According to harmonic transition-state theory on r2SCAN+rVV10//rev-vdW-DF2, the surface reaction CH3CH2I(ads) → C2H5(ads) + I(ads) on Cp-covered Mo(110) (2.3 Cp nm⁻²) (slab area 1.75 × 10⁻¹⁴ cm² per cell) (remark: the same calculation in rev-vdW-DF2 missed its lab check on clean surfaces' barriers; any barrier to entering the layer is left out) has a log10 γ (reaction probability per gas-phase collision with the surface, no blocking by the layer, 300 °C) of 0.0.
According to harmonic transition-state theory on rev-vdW-DF2, the reaction Ru(dmbd)(CO)3* → Ru(dmbd)(CO)2* + CO* on Ru(10-15) precovered with 1.2 dmbd per nm² (1.69 nm² cell, dmbd: 2,3-dimethylbutadiene) (remark: this method missed its lab check on clean surfaces' barriers; only an estimate, as no saddle converged; may be too fast, as any rise to the separated fragments isn't counted) has a log10 γ (reaction probability per gas-phase collision with the surface, no blocking by the layer, 300 °C) of 0.0.
At the harmonic transition-state theory on optB88-vdW//rev-vdW-DF2 level, the dissociation of adsorbed CH3CH(CH3)OH into adsorbed CH3CH(CH3)O and H on CH2CHCH2-precovered Ir(111) (2.9 CH2CHCH2 per nm²) (slab area 1.03 × 10⁻¹⁴ cm² per cell) (remark: the same calculation in rev-vdW-DF2 missed its lab check on clean surfaces' barriers; any barrier to entering the layer is left out; may be too fast, as any rise to the separated fragments isn't counted) shows a log10 γ (reaction probability per gas-phase collision with the surface, no blocking by the layer, 300 °C) of -2.9.